First-principles data

Q: What does r2SCAN meta-GGA give for Tl2ZnSiP4 (#121)?
A: The ΔEf is -0.09 eV per atom.